Computed values

crystal	space group	theory	result
AgZn2AlS4	I-42m	hybrid DFT (HSE06)	computed smallest direct gap 3.04 eV; calculated density 3.96 g/cc; formation energy with respect to competing phases 11 meV atom⁻¹
Li2Pd(21-30) slab	P6/mmm	DFT (r2SCAN)	surface energy σ 0.79 J/m²
Hg3Te2	P-3m1	DFT (r2SCAN)	formation enthalpy 0.00 eV/atom
BeWO4	I-4	DFT (r2SCAN)	electron band mass 3.66 m₀
SrTbAl4	R-3m	a learned potential, which relaxed it where DFT didn't	MLIP-optimized volume 21.51 Å³/atom; formation energy after relaxation with a machine-learned potential only -0.400 eV/atom; distance to the convex hull for the structure optimised solely with a machine-learnt potential 30 meV atom⁻¹
Al with 0.15% Y, 200 nm grains and Σ5(310) boundaries	-	VASP (PBEsol) with Borisov's relation	activation energy for host-metal diffusion in the solute-covered grain boundary 1.30 eV; ΔE_seg -1.34 eV; log10(lifetime in hrs) 3.61
K2Li6Pd	R-3m	DFT (r2SCAN)	formation enthalpy -0.06 eV/atom
CdZrF6	R-3	DFT (r2SCAN)	calculated density 3.81 g/cc; formation energy with respect to competing phases 36 meV atom⁻¹; cohesive energy (E_coh) 4.92 eV/atom